Computed values

VW$_{3}$S$_{4}$Se$_{4}$ in Cm, neutral S-on-Se antisite (S$_\text{Se}$) (site 4 of 4), 24-atom simulation cell, with respect to the elemental phases by DFT-r2SCAN (remark: doubtful: it includes the strain energy of another functional's geometry) => defect formation enthalpy ΔH$_{f}$ -0.49 eV
Y3ScGe8 in C222 by DFT-PBEsol => density of states within about 0.4 eV of the Fermi energy 0.374 states/eV per atom, ΔH$_{mix}$ relative to YGe$_{2}$ (I41/amd) and ScGe$_{2}$ (I41/amd) 11.77 meV/atom
barium zinc oxide (Ba$_{2}$ZnO$_{3}$) in C2/c, Y-for-Ba substitution (YBa) (site 1 of 2), substituted fraction x = 1/8 by DFT-PBEsol (remark: doubtful: the moment doesn't fit the electron count, so bands are partly filled on this k-mesh) => calculated width of the largest electronic gap close to E$_{F}$ 2.478 eV, calculated HOMO-LUMO energy gap ΔE$_{HL}$ 0.000 eV
magnesium lead tin selenide (MgPbSnSe$_{3}$) in P3m1 by DFT-HSE06 => CBM effective mass 0.24 m_e
Pt-Au compound Pt$_{2}$Au in I4/mmm, (110) slab, 7.9 Å thick film by DFT-r2SCAN => density of states within about 0.2 eV of the Fermi energy 1.140 states/eV per atom
Sb2STe2 in P-1 by r²SCAN+D3(BJ) => a 4.154 Å, b 7.131 Å, c-axis length 10.30 Å
Al$_{3}$TaLaSr$_{3}$O$_{12}$ in Amm2, neutral O monovacancy (VO) (site 6 of 7), 40-atom simulation cell, with respect to the elemental phases by DFT-HSE06 (remark: doubtful: it includes the strain energy of another functional's geometry) => defect formation enthalpy ΔH$_{f}$ -1.36 eV
Ti-Cu-Al compound Ti$_{2}$Cu$_{3}$Al$_{3}$ in Pmmm by DFT-r2SCAN => a 3.838 Å, b 3.910 Å, c-axis length 7.521 Å
Zr-Ti-Zn compound Zr$_{2}$TiZn$_{3}$ in P4/mmm, (101) slab, 12.2 Å thick film by DFT-PBEsol => specific surface energy 2.09 J m-2
Zn$_{2}$SSe in Cm, neutral Zn monovacancy (VZn) (site 2 of 6), 24-atom simulation cell, with respect to the elemental phases by WC (remark: doubtful: it includes the strain energy of another functional's geometry) => defect formation enthalpy ΔH$_{f}$ 3.02 eV
Rh-Co compound RhCo$_{8}$ in I4/mmm, (100) slab, 7.5 Å thick film by DFT-HSE06 => magnetic moment 1.80 μB/atom
Sc3GaO in Cmcm by DFT-PBEsol => Debye temperature (elastic) 528.8 K